Calculated properties

F2 at the θ-TaN(0001) surface, fully NH-terminated on the next N sites (coverage 1.12 per nm², reacted: split into 2 × F (on Ta), 1 F-F bond opened) was studied in rev-vdW-DF2 (remark: an idealized termination), where its min. d(F–Ta), adsorbate F to surface Ta equals 1.94 angstrom.